DFT results

According to harmonic transition-state theory on rev-vdW-DF2, the reaction cyclo[C(CHC)CHCHCHCH]* → CHCHCHC(CH)CHC* on Ru(0001) precovered with 3.9 O per nm² (surface cell area 1.02 nm²) (remark: this method missed its lab check on clean surfaces' barriers; the layer rearranges into a higher form than its reference, and a lower one may exist) has a log10 k_fwd (s⁻¹) at 200 °C of 1.5, a log10 k_fwd (s⁻¹) at 300 °C of 3.5, a log10 k_fwd (s⁻¹) at 400 °C of 4.9 and a log₁₀ of the backward rate constant k_b (s⁻¹) at 300 °C of 8.8.
At the rev-vdW-DF2 level, the (001) surface of tetragonal molybdenum disilicide (I4/mmm, No. 139) (outer planes as cut: Si/Si/Mo/Si at depths of 0.0/1.3/2.6/3.9 Å, axes: 3.2 × 3.2 × 7.9 Å) (remark: not checked against measurements) shows a work function φ of 5.31 eV. In the lab, MoSi2 (I4/mmm) shows a work function of 4.73 eV.
At the HSE06 on r2SCAN+rVV10 geometries level, an isolated slab with 6 metal-atom layers built from bulk ferroelectric Pca21 ZrO2 in the (100) orientation (c as the polar axis, biaxial strain of +3%, no adsorbates) (remark: not checked against measurements) shows an E_rel of the parent bulk at equal strain (ref. unstrained bulk m-phase, P21/c) of 153.9 meV per cation.
At the DD-PBE0 on HSE06 geometries level, a vacancy on the N sublattice in sinoite (disilicon dinitride oxide) (charge 0, spin 1/2, about C1 symmetry, nucleus: Si with 1 O at 1.62 Å and 2 N at 1.72 to 1.74 Å, with the most spin) (remark: a lower, rearranged state exists; the state is in doubt; the isotropic part lacks core polarization) shows an A_iso(²⁹Si) of -682 MHz and an anisotropic part b of the silicon-29 hyperfine interaction (where A∥ = a + 2b) of -45.4 MHz.
According to r2SCAN+rVV10, the reaction HexSH → C6H13S* + H* (by S-H scission, with the H going to the surface's N; HexSH = hexanethiol) on clean TiN (100) facet (1.16 nm² supercell) (remark: not checked against measurements) has an adsorbed-product state energy with respect to the isolated reactants of -1.40 eV.
At the r²SCAN level, an O atom (bonded to 2 Ga and 1 Zn; 3.42 Å from the defect) at interstitial H (charge -1; as H on metal; nearest metals Ga at 1.6 Å, Zn at 2.1 Å, Ga at 3.2 Å, Zn at 3.4 Å and In at 3.7 Å) in low-density a-InGaZnO4 model with ρ = 4.75 g·cm⁻³ (remark: not checked against measurements; a learned potential made the glass; usually not the lowest form at this charge; without the cell's charged background, about 0.2 eV higher per unit of positive charge; with the core hole its sign may differ) shows an initial-state chemical shift of the O 1s binding energy from its mean in the defect-free film of -0.85 eV and an O 1s binding energy shift without final-state effects, relative to the same atom in the absence of the defect of -0.09 eV.
According to GGA-PBEsol, Si incorporated on the Cu sublattice in khatyrkite (copper dialuminide) (remark: not checked against measurements) has a relaxation volume ΔV_rel of 4.2 Å³, a slope of the defect formation energy versus biaxial strain in the (001) plane (tensile positive) of -8 meV/% and a formation energy change per unit tensile strain under [100] uniaxial stress of -3 meV/%.
According to transition-state theory with Eckart tunneling on PBE0-D3(BJ)//ωB97X-D3(BJ), the gas-phase reaction of Ni(CO)3 with CH4 giving the oxidative-addition product NiH(CH3)(CO)3 (remark: the same calculation in ωB97M-V missed its lab check on rates; a far lower saddle may exist; may be far slower at low pressure) has a log10 k_HPL at 100 °C (k in cm³/molecule/s) of -42.9, a log10 k_HPL at 200 °C (k in cm³/molecule/s) of -36.5, a log10 k_HPL at 300 °C (k in cm³/molecule/s) of -32.3 and a log10 k_HPL at 400 °C (k in cm³/molecule/s) of -29.3.
According to GGA-PBEsol, Hf-alloyed CaTiO3 perovskite with 2 Hf on the Ti sublattice per 8 formula units (monodomain at 0 K and constant strain, one unstressed quasi-random configuration, SG P21, pseudocubic lattice parameters a ≤ b ≤ c) (remark: the same calculation in r2SCAN+rVV10 missed its lab check; a very soft mode makes the permittivity uncertain along one axis; functionals disagree over twofold along one direction; r2SCAN+rVV10 overestimates undoped CaTiO3's permittivity) has a mean static relative permittivity of 251, an ε_a(0) of 560, a static relative permittivity along the b axis of 93.7 and a static dielectric constant along c of 102.
According to PBE0-D3(BJ)//ωB97X-D3(BJ), the gas-phase ion-pair formation e⁻ + i-C4H10 → iPr⁺ + CH3⁻ + e⁻ (parent molecule: isobutane) (remark: not checked against measurements) has a thermochemical threshold at 0 K of 10.99 eV.
At the RPBE level, a 3-atom Pd cluster on Cu(111) (lowest form found, unreacted with the surface) (remark: the same calculation in r2SCAN+rVV10 missed its lab check) shows a binding energy per atom relative to isolated adatoms (positive = bound) of 0.22 eV, a binding energy of one atom to the rest of the adsorbed cluster, relative to an isolated adatom (positive if bound) of 0.39 eV and a binding energy per atom relative to free atoms (positive = bound) of 2.73 eV.
At the B2GP-PLYP-D3(BJ)//ωB97X-D3(BJ) level, e + SnF(NH2) → F + Sn(NH2)+ + 2e (dissociative ionization, gas phase) (remark: not checked against measurements) shows a thermochemical threshold at 0 K of 11.77 eV.
According to transition-state theory on r2SCAN+rVV10, MoCl5 adsorbed on a full inhibitor layer of butyl(dimethylamino)dimethylsilane (bound by SiMe2(nBu)(NMe2) + H* → SiC6H15* + C2H7N; 2.1 per nm²), less one molecule per cell, on a-SiO2 with an OH site density of 4.1 sites/nm² (1.45 nm² supercell) (remark: not checked against measurements; one patch of a glass that a learned potential made; the slab has a lower form; with estimated vibrations) has an activation energy for molecular desorption from the Arrhenius equation at 400 °C of 0.53 eV, a lg(A/s⁻¹) for desorption of the undissociated molecule, T = 400 °C of 16.5, a log10 of the rate coefficient for molecular desorption in s⁻¹ at 250 °C of 11.4 and a log10 of the rate coefficient for molecular desorption in s⁻¹ at 400 °C of 12.6.
At the ωB97X-D3(BJ) level, gaseous Ni(CO)2(PH3)⁺ (doublet, cation of: dicarbonyl(phosphine)nickel) shows a zero point energy (ZPE) of 1.164 eV.
According to PBEsol + Boltzmann transport with a constant relaxation time, β1-Mg3In (r2SCAN-relaxed structure) (remark: the same calculation in r2SCAN missed its lab check on Hall coefficients for a constant mean free path) has a normal Hall coefficient at 295 K (low field along a, negative for n-type conduction) of 0.487 ×10⁻¹⁰ m³/C, an ordinary part of the weak-field Hall coefficient at 295 K for H//c (R_H < 0 if electron-like) of -0.553 ×10⁻¹⁰ m³/C and an ordinary R_H at 295 K (low-field limit, directional average, negative if electron-like) of 0.140 ×10⁻¹⁰ m³/C.
At the LAK on r2SCAN geometries level, an In atom (bonded to 5 O and 1 H; to 6 O without the defect; 2.09 Å from the defect) at an O vacancy holding one H (charge -1; as H on metal; the missing O was bonded to 1 In and 2 Ga; nearest metals In at 1.5 Å, Ga at 1.7 Å, Ga at 2.7 Å, Ga at 3.5 Å and In at 3.7 Å) in amorphous oxide of In and Ga in the atomic ratio 1:1 (remark: such values missed their lab check, which had only other elements; a learned potential made the glass; metals trap two of the electrons, and in HSE06 such forms are almost never as stable as charge +1) shows a quadrupole coupling constant C_Q of ¹¹⁵In of 213 MHz.
At the GGA-PBEsol level, the band of the antisymmetric stretch of H bonded to two Ga (mixed with the symmetric stretch of H bonded to two Ga; one mode per cell) at the reacting site after the step H2(g) → H* + H* (at an adatom and the nearest rest atom (bare Ga and bare Ga)) on clean GaN(0001)-2×2 with Ga adatoms (cell area 1.0 nm²) (remark: the product may have lower forms) shows a vibrational frequency in the harmonic approximation of 1324 cm^-1.
At the CCSD(T)//ωB97X-D3(BJ) level, the gas-phase dissociative electron attachment e⁻ + SnMe2 → SnMe⁻ + CH3 (remark: not checked against measurements) shows a thermochemical threshold at 0 K of 1.44 eV.
According to HSE, wurtzite AlN alloyed with Fe at 4.17% of the cation sites (cell and ions relaxed to zero stress, single Al46Fe2N48 SQS cell) (remark: the same calculation in r2SCAN+rVV10 missed its lab check) has an ε_∞,⊥ of 4.26 and an ion-clamped dielectric constant parallel to c of 4.45.
According to ωB97M-V//ωB97X-D3(BJ), gaseous ScCl2(OH2) (name: aquadichloroscandium) (remark: not checked against measurements; spin-contaminated) has an electron affinity E(optimized neutral) − E(optimized anion) of 0.81 eV.
At the GGA-PBEsol level, wz-AlN:Ca,Sn with 16.7% Ca and 16.7% Sn as percentages of all cation sites (cell and ions relaxed to zero stress, single Al32Ca8Sn8N48 SQS cell) (remark: the same calculation in r2SCAN+rVV10 missed its lab check) shows a thickness coupling coefficient kt² of 7.2 %.
According to harmonic transition-state theory on rev-vdW-DF2, splitting of chemisorbed CH3N into adsorbed CH3 and a nitrogen adatom on Si-terminated WSi2(112) with the tetragonal structure (remark: this method missed its lab check on barriers) has a log10 k_fwd (s⁻¹) at 200 °C of -6.1, a log10 k_fwd (s⁻¹) at 300 °C of -2.5, a log10 k_fwd (s⁻¹) at 400 °C of 0.0 and a log10 of the backward rate constant in site⁻¹ s⁻¹ at 300 °C and unit coverages of -10.7.
At the CCSD(T)//ωB97X-D3(BJ) level, the gas-phase ion-pair formation e⁻ + HfF2(NH3) → HfF2⁻ + NH3⁺ + e⁻ (remark: not checked against measurements; the spin-orbit correction may lower a closed shell slightly too much) shows a thermochemical threshold at 0 K of 10.21 eV.
According to r²SCAN, H in an interstitial position in zinc-blende SiGe (ordered-alloy cell, N↑ − N↓ equivalent to 1 μB with defect charge 0 and 0 μB with defect charge -1) (remark: one charge is never the lowest (negative U); depends on the cell's size; this method missed its lab check) has an ε(0/1-) − E_v of 0.04 eV and an E_c − ε(0/1-) of 0.73 eV.